N3 V2 Zr1 (101̄0) (P3̄m1), t_film = 5.2 Å by r2SCAN -> calculated band gap E_g 0.00 eV
Bi3 Sb1 Se3 Te3 (0 1 0) (Cm), t_film = 8.5 Å by PBEsol -> calculated band gap E_g 0.74 eV
In3GaP2As2 (Cm), (010) surface, 8.3 Å film by HSE06@PBE -> calculated band gap E_g 1.78 eV
Al1 As2 Ga2 Sb1 (0 1 0) (Imm2), t_film = 8.3 Å by LAK -> calculated band gap E_g 1.11 eV
GaAl5As3P3 (Pmm2) by r²SCAN+D3(BJ) -> calculated band gap E_g 1.56 eV
B1 lead(II) sulfide by HSE06 -> calculated band gap E_g 1.01 eV [observed: band gap = 0.4 eV (galena)]
Cs2GeF6 (Fm-3m) by PBE -> calculated band gap E_g 5.99 eV
HfNbCN (P3m1) by PBEsol -> calculated band gap E_g 0.00 eV